First-principles data

According to DFT-PBE, AuBi2PdSn6 (C2, No. 5) (remark: doubtful: it includes the strain energy of another functional's geometry) has a ΔHf of -0.1 eV per atom.
According to DFT (LDA), wurtzite beryllium selenide (remark: doubtful: it includes the strain energy of another functional's geometry) has a ΔHf of -0.8 eV per atom.